Computed values

With LDA, we obtain for NbCoCu (space group Imma) (+0.8% biaxial strain in the (001) plane) a density of states within about 0.2 eV of the Fermi level of 1.322 states/eV per atom and a largest spin moment on one atom of 0.000 μB. Calculations on Mn2FeNi (space group P2/m) (+0.8% biaxial strain in the (001) plane) with PBE (remark: doubtful) yield a density of states within about 0.2 eV of the Fermi level of 1.004 states/eV per atom, a mean Fermi velocity of 2.680 10⁵ m/s, a spin polarisation near the Fermi level of 17.95 %, a largest spin moment on one atom of 2.241 μB, an energy relative to the unstrained cell of 1.604 meV/atom and a mean in-plane stress, positive in tension of 2.942 GPa. Calculations on ZrTi3Si4 (space group Pm) with PBE yield a density of states within about 0.2 eV of the Fermi level of 0.315 states/eV per atom. Calculations on Zr3Ti3C4 (space group P3m1) with PBEsol (remark: doubtful) yield a density of states within about 0.2 eV of the Fermi level of 0.251 states/eV per atom.